Relaxed structures from a DFT study of an O vacancy near the interface of monoclinic ZrO2(001) on amorphous SiO2

They can include metastable forms and reference structures, such as a clean host or a free molecule. Learned potentials proposed many of the starting structures, and made any amorphous part.

A periodic cell (O177Si39Zr50, charge -2), relaxed in HSE06:
266
Lattice="11.5549 0 0 0.1303 11.6515 0 0 0 26.6745" pbc="T T T"
O 10.596 1.857 0.131
O 0.517 4.098 0.119
O 1.029 6.74 0.111
O 7.974 8.887 0.122
O 3.45 11.378 0.089
O 2.917 8.623 0.177
O 6.126 4.061 0.275
O 2.774 2.286 0.521
O 0.617 9.34 0.538
O 7.525 0.276 0.622
O 9.707 5.376 0.602
Zr 5.761 11.437 0.66
Zr 10.054 9.085 1.012
Zr 3.957 6.928 1.094
Zr 7.671 4.669 1.214
Zr 0.791 2.259 1.283
Zr 9.148 0.875 1.441
Zr 4.737 3.196 1.423
Zr 0.16 5.667 1.628
Zr 6.816 7.874 1.634
Zr 2.414 10.157 1.577
O 1.199 0.323 1.819
O 8.324 2.769 1.854
O 3.751 4.983 1.884
O 5.876 9.828 1.86
O 10.739 7.445 2.05
O 5.484 1.469 2.399
O 10.194 10.849 2.421
O 0.931 3.814 2.584
O 7.956 6.206 2.627
O 3.29 8.451 2.633
O 10.913 1.791 2.789
O 6.296 4.051 2.832
O 8.737 8.784 2.773
O 3.856 11.06 2.821
O 1.666 6.321 2.909
O 8.17 0.592 3.311
O 3.502 2.852 3.256
O 10.482 5.207 3.327
O 1.237 9.829 3.301
O 5.883 7.62 3.445
Zr 0.21 0.014 3.678
Zr 7.217 2.369 3.684
Zr 2.676 4.68 3.711
Zr 9.559 7.066 3.749
Zr 4.905 9.436 3.701
Zr 4.008 1.066 4.035
Zr 8.744 10.411 4.083
Zr 10.958 3.431 4.181
Zr 6.377 5.742 4.156
Zr 1.785 8.014 4.163
O 1.947 0.79 4.464
O 6.729 10.103 4.492
O 8.946 3.082 4.56
O 4.371 5.426 4.556
O 11.339 7.644 4.638
O 5.895 1.35 5.063
O 10.615 10.659 5.073
O 1.305 3.685 5.16
O 8.284 5.992 5.208
O 3.672 8.333 5.197
O 11.251 1.48 5.389
O 6.673 3.815 5.412
O 9.042 8.464 5.438
O 4.441 10.809 5.371
O 2.107 6.139 5.481
O 3.619 2.091 5.938
O 10.586 4.433 6.03
O 1.382 9.086 5.964
O 8.348 11.428 5.954
O 6.008 6.713 6.064
Zr 1.608 1.762 6.306
Zr 6.347 11.064 6.298
Zr 8.555 4.112 6.369
Zr 3.983 6.426 6.402
Zr 10.953 8.697 6.377
Zr 9.976 0.433 6.716
Zr 5.358 2.781 6.716
Zr 3.15 9.748 6.748
Zr 0.79 5.117 6.808
Zr 7.764 7.414 6.809
O 2.181 11.557 7.094
O 9.06 2.271 7.189
O 4.432 4.591 7.204
O 6.8 9.223 7.162
O 11.423 6.922 7.297
O 6.251 1.089 7.689
O 10.959 10.398 7.678
O 1.664 3.413 7.767
O 8.639 5.729 7.839
O 4.034 8.059 7.81
O 0.125 1.312 8.002
O 7.098 3.672 8.029
O 4.848 10.622 7.969
O 2.494 5.978 8.095
O 9.457 8.269 8.102
O 2.023 9.391 8.543
O 8.877 0.096 8.556
O 4.306 2.46 8.575
O 11.242 4.758 8.685
O 6.698 7.097 8.729
Zr 7.983 1.907 8.923
Zr 1.111 11.217 8.904
Zr 3.355 4.254 9.002
Zr 5.727 8.898 8.964
Zr 10.327 6.58 9.112
Zr 4.747 0.621 9.296
Zr 0.167 2.934 9.403
Zr 9.456 9.946 9.367
Zr 7.167 5.264 9.453
Zr 2.515 7.64 9.463
O 2.741 0.251 9.718
O 7.472 9.598 9.793
O 9.723 2.454 9.94
O 5.154 4.94 9.92
O 0.543 7.186 9.969
O 11.328 10.227 10.235
O 6.632 0.859 10.287
O 2.026 3.207 10.358
O 4.434 7.811 10.434
O 9.01 5.433 10.466
O 0.485 0.994 10.607
O 7.405 3.323 10.567
O 5.203 10.307 10.558
O 2.864 5.631 10.677
O 9.788 7.953 10.819
O 4.358 1.643 11.108
O 2.119 8.941 11.148
O 9.038 11.056 11.185
O 11.34 3.92 11.308
Zr 2.349 1.216 11.563
Zr 9.29 3.674 11.624
O 6.753 6.211 11.603
Zr 7.13 10.537 11.648
Zr 4.754 5.986 11.653
Zr 6.181 2.227 11.808
Zr 0.118 8.33 11.753
Zr 3.865 9.555 11.917
Zr 10.835 11.634 11.87
Zr 1.576 4.629 12.057
Zr 8.489 7.104 12.446
O 3.059 11.248 12.398
O 5.045 3.873 12.543
O 7.625 8.846 12.454
O 1.477 6.948 12.602
O 11.091 9.929 12.745
O 7.24 0.695 12.927
O 9.697 1.64 12.892
O 2.572 2.916 12.905
O 7.679 3.098 13.077
O 4.007 7.819 13.059
O 5.505 10.604 13.131
O 0.674 0.621 13.229
O 9.447 4.974 13.157
O 3.322 5.47 13.303
O 10.579 7.122 13.268
Si 4.037 3.113 13.577
Si 2.733 6.953 13.61
O 4.793 1.602 13.658
Si 8.288 1.723 13.686
O 0.499 4.841 13.689
Si 10.69 5.623 13.984
Si 5.048 0.053 14.263
O 1.584 9.866 14.313
O 8.169 7.004 14.459
Si 0.808 11.325 14.519
O 3.959 3.576 15.082
O 2.3 7.446 15.101
O 3.936 11.145 15.096
O 10.87 11.051 15.144
O 8.19 1.701 15.317
O 6.133 0.245 15.439
O 10.524 5.389 15.591
Si 1.632 8.841 15.579
O 9.072 9.147 15.719
O 1.497 0.334 15.78
Si 8.339 7.692 15.884
O 0.103 8.705 16.069
Si 10.469 9.821 16.125
Si 6.892 1.38 16.278
Si 2.919 11.171 16.326
O 5.988 2.721 16.531
Si 4.596 3.575 16.547
O 6.893 7.875 16.568
O 2.516 9.632 16.697
O 4.748 5.136 16.919
Si 10.384 5.845 17.128
O 9.158 6.89 17.064
O 3.477 2.917 17.5
O 3.411 0.268 17.604
O 0.201 6.55 17.619
O 10.379 10.393 17.619
O 7.234 0.741 17.726
O 4.651 7.718 17.732
Si 6.152 8.346 17.902
O 6.374 9.939 17.986
Si 4.232 6.176 18.051
O 10.143 4.682 18.279
O 2.653 6.072 18.303
Si 3.071 1.644 18.389
O 1.504 1.648 18.746
Si 7.089 11.162 18.771
Si 1.195 6.43 18.878
Si 10.149 10.697 19.172
O 6.681 7.748 19.324
O 5.021 5.706 19.374
O 8.54 10.796 19.417
O 10.791 0.413 19.537
O 4.003 1.718 19.686
O 1.255 7.812 19.691
Si 10.801 4.4 19.767
O 0.615 5.269 19.844
Si 0.398 1.464 19.919
O 6.021 11.514 19.928
O 11.186 2.868 20.055
O 10.823 9.524 20.068
Si 6.174 6.479 20.189
O 7.421 5.503 20.427
O 1.831 10.206 20.513
Si 0.72 9.017 20.601
Si 4.846 0.809 20.714
O 9.815 4.811 20.982
O 1.202 0.982 21.259
O 5.813 1.786 21.54
Si 8.365 5.013 21.644
O 5.49 6.87 21.609
Si 2.235 11.317 21.642
O 3.836 11.644 21.56
O 5.223 4.261 22.09
O 7.739 3.606 22.216
O 0.6 8.569 22.15
Si 6.225 3.039 22.454
Si 5.072 5.755 22.715
O 8.385 6.181 22.781
O 1.799 10.681 23.078
O 3.607 5.924 23.305
Si 0.82 9.421 23.521
O 6.102 5.856 23.949
O 6.022 2.476 23.956
O 10.948 9.948 24.022
Si 7.497 6.627 24.091
O 7.24 8.198 24.306
O 10.225 0.719 24.431
O 11.439 3.004 24.516
O 8.43 10.433 24.544
O 1.74 4.854 24.571
O 3.501 1.44 24.652
O 1.413 8.506 24.699
Si 3.282 5.258 24.769
O 10.759 5.486 24.863
Si 9.937 10.855 24.888
Si 4.783 2.427 24.988
O 4.13 3.894 25.003
Si 0.354 4.409 25.201
Si 11.213 1.626 25.3
O 8.226 6.027 25.407
Si 7.392 9.461 25.353
O 1.131 1.022 25.74
O 6.059 10.285 25.699
Si 9.775 6.249 25.899
O 3.674 6.255 25.928
Si 2.763 1.069 26.061
O 10.153 7.784 26.072
Si 1.425 8.223 26.308
O 5.192 1.781 26.421
O 10.081 10.825 26.492

A periodic cell (O355Si78Zr100, charge +2), relaxed in HSE06:
533
Lattice="11.6852 11.6515 0 -11.4247 11.6515 0 0 0 26.6745" pbc="T T T"
O 2.883 8.722 0.14
O -3.511 8.887 0.119
O 7.976 8.858 0.063
O 3.48 11.434 0.094
O -8 11.46 0.137
O -0.812 13.509 0.149
O 0.69 15.792 0.091
O 3.074 20.377 0.128
O -0.895 1.862 0.151
O 0.545 4.149 0.175
O 1.331 18.498 0.244
O 1.243 6.829 0.263
O 6.355 15.819 0.356
O -5.15 16.003 0.409
O 0.585 9.396 0.529
O 2.947 13.96 0.537
O -1.664 17.046 0.528
O 0.782 21.069 0.5
O -1.851 5.347 0.556
Zr 5.768 11.508 0.634
O -8.594 13.988 0.574
Zr -5.769 11.492 0.689
O -3.887 11.927 0.656
O 7.66 11.886 0.681
O -6.07 7.069 0.821
Zr -1.482 9.08 1.01
Zr 3.696 18.473 1.02
Zr -1.213 20.768 0.97
Zr 3.118 6.813 1.213
Zr 0.835 2.242 1.314
Zr -3.742 4.507 1.293
Zr 0.944 13.919 1.266
Zr -3.504 16.167 1.295
Zr -2.205 12.436 1.436
Zr 9.35 12.449 1.441
Zr 4.898 14.854 1.42
Zr -6.593 14.909 1.458
Zr -9.066 10.194 1.599
Zr 2.416 10.224 1.572
Zr 0.297 17.304 1.61
Zr 0.007 5.583 1.679
Zr -4.684 8.052 1.698
Zr 7.081 8.143 1.767
O 5.885 9.719 1.813
O -10.175 11.973 1.841
O 1.348 11.984 1.81
O -3.026 14.343 1.847
O 8.524 14.349 1.845
O 3.809 16.574 1.806
O 3.738 5.001 1.884
O -5.624 9.819 1.918
O -0.829 7.408 2.068
O -0.692 19.098 2.056
O -1.344 10.778 2.438
O 10.209 10.77 2.436
O 5.622 13.097 2.373
O -5.904 13.15 2.415
O -3.616 17.901 2.442
O -3.758 6.216 2.501
O 0.889 3.809 2.638
O 3.245 8.416 2.595
O -8.223 8.451 2.616
O 1.046 15.481 2.579
O 8.668 8.75 2.746
O -0.627 1.728 2.797
O 1.709 6.302 2.803
O -2.86 8.732 2.754
O 3.917 10.998 2.81
O -7.634 11.054 2.842
O -0.49 13.411 2.78
O 1.878 17.977 2.833
O -5.027 15.683 2.884
O 6.497 15.68 2.875
O 5.747 7.505 3.203
O -1.018 16.813 3.232
O -1.189 5.143 3.28
O 1.257 9.834 3.302
O -3.212 12.212 3.319
O 8.332 12.209 3.313
O -7.871 14.53 3.253
O 3.693 14.515 3.262
O 1.398 21.463 3.283
O -5.608 7.651 3.533
Zr 4.868 9.394 3.749
Zr -11.172 11.647 3.719
Zr 0.349 11.666 3.712
Zr 7.341 13.963 3.744
Zr 2.794 16.302 3.747
Zr 2.649 4.624 3.791
Zr -2.013 7.045 3.778
Zr -6.649 9.434 3.807
Zr -4.199 13.95 3.754
Zr -1.79 18.655 3.782
Zr -2.809 10.398 4.138
Zr -7.403 12.726 4.074
Zr 4.138 12.706 4.051
Zr -0.61 3.35 4.241
Zr -5.186 5.74 4.213
Zr 1.742 8.028 4.204
Zr 8.755 10.425 4.157
Zr -0.462 15.035 4.199
Zr -5.073 17.372 4.187
Zr 1.952 19.66 4.171
O 2.096 12.426 4.444
O 6.72 9.999 4.455
O -4.824 10.113 4.511
O -9.454 12.439 4.467
O -2.475 14.709 4.549
O 4.503 17.072 4.519
O -2.62 3.032 4.563
O 4.371 5.358 4.566
O -0.243 7.591 4.624
O -0.07 19.234 4.617
O 6.031 12.965 5.047
O -0.929 10.656 5.083
O 10.627 10.663 5.085
O -5.519 12.995 5.079
O 1.446 15.32 5.138
O -3.169 17.644 5.11
O 1.311 3.666 5.174
O -3.285 5.983 5.162
O -7.876 8.329 5.204
O 3.653 8.328 5.163
O -0.285 1.478 5.399
O 2.1 6.121 5.439
O -2.513 8.447 5.42
O -7.107 10.812 5.403
O 4.45 10.783 5.363
O -0.158 13.133 5.38
O 6.807 15.442 5.433
O -4.74 15.469 5.44
O 2.243 17.772 5.448
O -2.348 20.09 5.402
O 8.334 11.404 5.938
O -7.798 13.749 5.935
O 3.759 13.707 5.925
O 1.512 20.719 5.938
O -0.981 4.42 6.005
O 5.99 6.752 5.979
O 1.362 9.05 5.955
O -3.202 11.412 5.961
O -0.842 16.108 5.969
O -5.552 6.646 6.092
Zr 6.325 11.03 6.333
Zr 1.749 13.391 6.34
Zr 1.623 1.741 6.364
Zr -3.013 4.077 6.414
Zr 3.963 6.399 6.427
Zr -0.628 8.676 6.42
Zr -5.206 11.045 6.363
Zr -2.863 15.732 6.4
Zr 4.097 18.049 6.439
Zr -0.46 20.329 6.41
Zr -3.804 7.399 6.848
Zr -8.411 9.732 6.798
Zr 3.139 9.733 6.784
Zr -1.441 12.072 6.757
Zr 10.113 12.069 6.768
Zr -6.059 14.432 6.768
Zr 5.486 14.413 6.755
Zr 0.918 16.752 6.83
Zr -3.661 19.062 6.814
Zr 0.773 5.099 6.853
O 6.809 9.209 7.146
O -9.37 11.54 7.097
O 2.177 11.532 7.076
O 4.455 4.601 7.216
O -4.768 9.194 7.153
O -2.357 13.915 7.185
O 9.19 13.902 7.189
O 4.547 16.214 7.185
O -0.136 6.908 7.291
O 0.013 18.566 7.287
O -0.602 10.361 7.681
O -5.183 12.719 7.699
O 6.365 12.693 7.677
O 1.785 15.033 7.746
O -0.467 22.013 7.679
O 1.655 3.383 7.771
O -2.932 5.699 7.816
O -7.53 8.025 7.812
O 4.024 8.026 7.786
O -2.801 17.367 7.778
O 0.115 1.278 8.006
O -6.712 10.592 7.989
O 4.837 10.583 7.959
O 0.253 12.931 7.994
O -4.324 15.294 8.043
O 7.22 15.282 8.042
O 2.479 5.948 8.076
O -2.113 8.245 8.086
O 2.615 17.598 8.081
O -1.979 19.895 8.075
O 2.02 9.372 8.533
O 9.003 11.721 8.545
O 2.142 21.021 8.539
O -2.542 11.734 8.554
O -7.126 14.106 8.575
O 4.434 14.096 8.568
O -0.195 16.388 8.645
O -0.321 4.739 8.669
O -4.844 7.087 8.731
O 6.687 7.073 8.677
Zr -10.446 11.2 8.946
Zr 1.106 11.201 8.936
Zr 3.354 4.247 9.041
Zr -5.836 8.879 9.01
Zr 5.721 8.875 8.989
Zr -3.442 13.541 8.964
Zr 8.112 13.535 8.965
Zr 3.485 15.889 9.031
Zr -1.242 6.565 9.145
Zr -1.105 18.216 9.129
Zr -6.692 12.261 9.336
Zr 4.863 12.253 9.323
Zr 0.158 2.918 9.439
Zr -2.107 9.92 9.405
Zr 9.449 9.909 9.401
Zr 0.286 14.571 9.421
Zr -4.399 5.247 9.491
Zr 2.507 7.62 9.498
Zr -4.271 16.903 9.476
Zr 2.642 19.268 9.503
O -8.696 11.901 9.72
O 2.859 11.897 9.702
O -4.098 9.605 9.782
O 7.457 9.579 9.784
O -1.84 2.433 9.936
O -1.706 14.086 9.932
O -6.277 16.571 9.926
O 5.274 16.572 9.916
O 0.536 7.153 9.972
O 0.667 18.802 9.97
O -0.224 10.227 10.236
O -0.097 21.876 10.236
O -4.798 12.511 10.297
O 6.755 12.507 10.287
O 2.153 14.86 10.343
O 2.026 3.212 10.363
O -2.537 5.415 10.447
O -7.112 7.806 10.434
O 4.444 7.808 10.416
O -2.408 17.06 10.415
O 0.478 0.991 10.615
O -6.36 10.304 10.574
O 5.195 10.305 10.553
O 0.609 12.642 10.604
O -4.019 14.966 10.58
O 7.536 14.962 10.581
O 2.869 5.641 10.68
O 2.999 17.288 10.677
O -1.773 7.965 10.787
O -1.643 19.616 10.781
O 2.122 8.911 11.138
O -7.077 13.287 11.112
O 4.477 13.285 11.097
O 2.253 20.567 11.143
O -2.519 11.043 11.184
O 9.031 11.044 11.174
O -0.224 3.9 11.305
O -0.094 15.56 11.287
O -4.806 6.177 11.578
Zr -9.09 12.865 11.602
Zr 2.465 12.864 11.585
Zr -2.141 15.304 11.644
O -4.669 17.846 11.568
Zr -2.272 3.65 11.656
Zr 4.751 5.964 11.687
Zr -4.436 10.544 11.673
Zr 7.118 10.542 11.663
Zr 4.876 17.614 11.688
Zr 0.109 8.315 11.771
Zr -5.252 13.874 11.84
Zr 6.297 13.871 11.834
Zr 0.241 19.967 11.767
Zr -7.682 9.541 11.948
Zr 3.874 9.542 11.932
Zr -0.723 11.631 11.891
Zr 10.826 11.629 11.893
Zr 1.567 4.631 12.09
Zr 1.693 16.281 12.076
O -3.967 8.835 12.429
O 7.595 8.845 12.441
O -8.51 11.227 12.38
O 3.041 11.225 12.363
Zr -3.091 7.097 12.476
O -6.388 15.531 12.545
O 5.161 15.526 12.544
Zr -2.958 18.759 12.479
O 1.47 6.934 12.616
O 1.602 18.581 12.609
O -0.478 9.912 12.734
O -0.354 21.562 12.732
O 2.571 2.917 12.918
O -4.177 12.344 12.931
O 7.374 12.341 12.925
O -1.735 13.306 12.877
O 9.815 13.301 12.881
O 2.695 14.566 12.898
O -7.543 7.771 13.043
O 4.016 7.777 13.033
O -6.061 10.617 13.14
O 5.49 10.617 13.126
O -3.752 14.745 13.089
O 7.796 14.741 13.089
O -2.002 16.641 13.13
O -2.132 4.976 13.151
O -0.999 7.114 13.244
O -10.743 12.267 13.22
O 0.816 12.272 13.216
O -0.863 18.772 13.242
O 3.303 5.455 13.315
O 3.43 17.097 13.316
Si 2.731 6.947 13.626
O 4.919 13.258 13.638
Si -7.39 14.775 13.603
Si 4.153 14.769 13.594
Si 2.856 18.589 13.628
O 0.463 4.828 13.683
O -6.63 13.262 13.655
Si -3.135 13.373 13.706
Si 8.413 13.369 13.705
O 0.591 16.477 13.669
Si -0.892 5.623 13.993
Si -0.76 17.277 13.98
O 1.592 9.886 14.306
Si -6.375 11.715 14.289
Si 5.177 11.714 14.277
O 1.717 21.527 14.305
O -3.421 7.008 14.447
Si -10.738 11.337 14.534
Si 0.822 11.347 14.532
O -3.277 18.659 14.451
O 2.312 7.473 15.099
O -0.683 11.071 15.113
O 10.866 11.063 15.113
O -7.629 11.165 15.1
O 3.923 11.165 15.088
O -7.45 15.248 15.098
O 4.067 15.21 15.098
O 2.429 19.11 15.1
O -3.221 13.348 15.326
O 8.329 13.348 15.326
O -5.281 11.909 15.445
O 6.267 11.917 15.435
O -1.055 5.415 15.589
Si 1.639 8.869 15.584
O -2.469 9.144 15.65
O -0.922 17.061 15.574
Si 1.759 20.508 15.583
O 9.071 9.148 15.67
O -9.929 12 15.788
O 1.632 12.014 15.783
Si -3.241 7.721 15.873
Si -3.101 19.361 15.883
O 0.106 8.732 16.054
Si -1.093 9.838 16.096
O 0.226 20.374 16.052
Si -0.968 21.485 16.101
Si -8.636 11.187 16.346
Si 2.925 11.201 16.34
Si -4.523 13.041 16.298
Si 7.021 13.049 16.292
O 6.876 7.906 16.546
O -4.685 7.96 16.529
O -5.42 14.387 16.528
O 6.128 14.4 16.511
Si -6.808 15.244 16.568
Si 4.735 15.25 16.556
O -9.043 9.646 16.698
O 2.517 9.662 16.701
O 4.78 5.15 16.941
O 4.883 16.82 16.887
O -2.447 6.9 17.048
Si -1.211 5.869 17.132
Si -1.056 17.51 17.119
O -2.285 18.552 17.051
O -7.932 14.582 17.508
O 3.636 14.605 17.537
O 0.146 6.597 17.623
O -1.225 10.413 17.581
O 10.343 10.412 17.586
O -8.012 11.936 17.616
O 3.56 11.957 17.601
O 0.311 18.223 17.605
O -6.912 7.742 17.72
O 4.63 7.743 17.696
O -4.191 12.406 17.743
O 7.343 12.416 17.74
Si -5.417 8.379 17.89
Si 6.125 8.377 17.878
Si 4.205 6.207 18.032
O -5.214 9.97 18.023
O 6.352 9.968 17.96
Si 4.352 17.85 18.026
O 2.618 6.093 18.21
O -1.288 16.328 18.242
O -1.437 4.694 18.265
O 2.772 17.743 18.258
Si -8.356 13.317 18.398
Si 3.212 13.324 18.405
O 1.499 1.67 18.739
O 1.642 13.319 18.745
Si 1.181 6.437 18.844
Si -4.471 11.183 18.797
Si 7.073 11.171 18.77
Si 1.319 18.085 18.853
Si -1.418 10.706 19.143
Si 10.13 10.708 19.145
O -4.857 7.739 19.284
O 6.647 7.782 19.306
O 4.931 5.776 19.407
O -3.018 10.803 19.428
O 8.526 10.8 19.408
O 5.13 17.37 19.355
O -0.625 12.06 19.507
O 10.914 12.068 19.51
Si -0.753 4.406 19.739
O 1.272 7.797 19.693
O -7.433 13.39 19.704
O 4.129 13.375 19.715
Si -0.624 16.048 19.725
O 1.379 19.453 19.692
O 0.628 5.254 19.799
O 0.749 16.908 19.806
Si 0.38 1.474 19.896
O 6.008 11.502 19.939
Si 0.521 13.122 19.9
O -0.396 2.871 20.044
O -0.73 9.519 20.013
O -5.516 11.562 19.969
O -0.258 14.517 20.045
O -0.612 21.18 20.027
Si -5.375 6.475 20.141
Si 6.132 6.521 20.171
O -4.143 5.477 20.383
O -4.057 17.17 20.38
O -9.732 10.204 20.509
O 1.831 10.197 20.515
Si 0.711 9.015 20.561
Si 0.833 20.673 20.566
Si -6.593 12.485 20.732
Si 4.971 12.45 20.726
O -1.623 16.487 20.922
O -1.719 4.849 20.966
O -10.245 12.641 21.245
O 1.316 12.635 21.251
Si -3.182 5.02 21.593
O -6.032 6.867 21.582
O 5.506 6.911 21.627
Si -9.336 11.332 21.616
Si 2.221 11.324 21.626
O 3.823 11.645 21.585
O -7.736 11.658 21.572
O 5.95 13.411 21.567
O -5.665 13.471 21.6
Si -3.072 16.698 21.563
O 0.544 8.583 22.123
O 5.397 15.901 22.1
O 0.68 20.246 22.13
O -3.696 15.312 22.187
O 7.91 15.259 22.195
O -6.231 15.955 22.161
Si 6.405 14.679 22.429
Si -5.197 14.738 22.454
Si 5.104 5.813 22.742
O -3.19 6.204 22.729
Si 5.23 17.407 22.676
O -3.02 17.896 22.687
O -9.783 10.709 23.07
O 1.757 10.696 23.076
O 3.743 17.529 23.243
O 3.682 6.021 23.438
Si 0.779 9.435 23.47
Si 0.932 21.099 23.476
O -5.47 5.91 23.951
Si -4.059 6.659 24.032
O 6.224 14.139 23.959
O -5.325 14.207 23.991
O -5.263 17.57 23.962
Si -3.871 18.353 23.993
O -0.632 9.927 24.067
O -0.48 21.606 24.066
O 7.267 8.276 24.236
O -4.31 8.23 24.308
O -1.194 12.367 24.445
O 10.424 12.412 24.446
O -0.105 14.681 24.525
O 1.902 16.306 24.46
O 0.011 3.024 24.552
O -3.147 10.481 24.573
O 8.433 10.531 24.563
O 1.859 4.917 24.727
O 1.369 8.492 24.66
O 3.691 13.122 24.667
O -7.814 13.172 24.729
Si 3.4 16.84 24.671
O 1.53 20.163 24.66
O -0.535 17.234 24.843
Si 3.404 5.33 24.881
O -0.701 5.501 24.881
Si -1.629 10.867 24.894
Si 9.956 10.912 24.878
Si 4.983 14.101 24.967
Si -6.535 14.161 25.034
O 4.345 15.572 25.055
Si 0.504 16.046 25.15
Si 0.444 4.429 25.234
O -7.172 15.631 25.165
Si -0.262 1.647 25.315
O -3.281 6.087 25.338
Si 7.4 9.511 25.291
Si -0.226 13.295 25.298
O -3.108 17.804 25.313
Si -4.156 9.471 25.351
O 6.071 10.307 25.721
O 1.281 12.76 25.745
Si -1.758 6.244 25.846
O -5.48 10.269 25.796
O -10.219 12.696 25.791
Si -1.588 17.95 25.829
O 3.585 17.877 25.846
Si 2.915 12.77 26.047
O 3.769 6.303 26.098
O -1.267 7.738 26.119
Si -8.593 12.786 26.098
O -1.154 19.465 26.088
Si 1.385 8.336 26.254
Si 1.59 19.961 26.252
O 5.412 13.482 26.427
O -1.496 10.845 26.517
O 10.07 10.877 26.505
O -6.083 13.575 26.495
